ordered Sr0.5Ca0.5Zr0.5Ti0.5O3 (I-4)
functional: DFT (PBE)
remark: doubtful: the cell and its end members may not have kept one structure
energy of mixing from Sr2ZrTiO6 and Ca2ZrTiO6 in the I4/m structure: 2.593 meV/atom